Calculated properties

Compound	Symmetry	Case	Functional	Calculated direct band gap [eV]
KYHfTiO6	F-43m	-	vdW-DF	2.291
Rb-Na-Bi compound Rb$_{2}$NaBi	P6$_{3}$/mmc	-	r²SCAN	0.298
B$_{2}$F$_{8}$Pb	P$\bar{3}$m1	-	DD-r2SCANH	10.52
1T-PtS$_{2}$	P$\bar{3}$m1	(10$\bar{1}$0) biaxial strain, ε = +1%	rVV10	0.645